DFT results

[r2SCAN+rVV10] C₆H₂ClLi₂N₉ in P1: n(C 2p) per atom summed over filled states = 1.8, carbon 2p band centre (filled states only, valence band top at zero) = -6.33 eV, n(N 2p) per atom summed over filled states = 3.6, nitrogen 2p band centre (filled states only, valence band top at zero) = -3.83 eV, n(H 1s) per atom summed over filled states = 0.5, hydrogen 1s band centre (filled states only, valence band top at zero) = -7.75 eV
[r²SCAN] Ru2CrSn in Fm-3m: n(Sn 5p) per atom summed over filled states = 2.7, centroid of the occupied Sn 5p PDOS (E_F = 0) = -4.41 eV
[r²SCAN] AlGa₃Ir₄Y₂ in P4̄m2: n(Y 4d) per atom summed over filled states = 1.8, centroid of the occupied Y 4d PDOS (E_F = 0) = -2.92 eV, n(Ir 5d) per atom summed over filled states = 8.1, centroid of the occupied Ir 5d PDOS (E_F = 0) = -2.73 eV, n(Ga 4s) per atom summed over filled states = 1.1, centroid of the occupied Ga 4s PDOS (E_F = 0) = -7.41 eV
[r²SCAN] ordered ScMg₀.₂₅Zn₀.₇₅ in P4/mmm: n(Sc 3d) per atom summed over filled states = 2.1, centroid of the occupied Sc 3d PDOS (E_F = 0) = -1.43 eV, n(Zn 3d) per atom summed over filled states = 9.9, centroid of the occupied Zn 3d PDOS (E_F = 0) = -7.25 eV
[r²SCAN] HfRuSn in Pnma: n(Hf 5d) per atom summed over filled states = 2.9, centroid of the occupied Hf 5d PDOS (E_F = 0) = -2.59 eV, n(Ru 4d) per atom summed over filled states = 7.5, centroid of the occupied Ru 4d PDOS (E_F = 0) = -2.52 eV, n(Sn 5s) per atom summed over filled states = 1.3, centroid of the occupied Sn 5s PDOS (E_F = 0) = -8.51 eV
[r²SCAN] Ga₂IrRhSr in I4̄m2: n(Ga 4p) per atom summed over filled states = 2.3, centroid of the occupied Ga 4p PDOS (E_F = 0) = -3.02 eV
[r²SCAN] ScLaO₃ in I4/mcm: n(O 2p) per atom summed over filled states = 4.9, oxygen 2p band centre (filled states only, valence band top at zero) = -1.71 eV
[r2SCAN+rVV10] C₁₂H₁₆N₂NiO₈ in P1̄: n(N 2p) per atom summed over filled states = 3.6, nitrogen 2p band centre (filled states only, valence band top at zero) = -5.16 eV, n(H 1s) per atom summed over filled states = 0.5, hydrogen 1s band centre (filled states only, valence band top at zero) = -6.97 eV, n(Ni 3d) per atom summed over filled states = 8.2, nickel 3d band centre (filled states only, valence band top at zero) = -1.40 eV